Simulation summary

r2SCAN meta-GGA gives tetragonal LuCoC [P4_2/mmc] a quadrupole coupling size (Co) of 120 MHz, a highest NQR line (Co) of 25.6 MHz, a field gradient Vzz (C) of -2.65 ×10²¹ V/m² and a field gradient's asymmetry (C) of 0.08.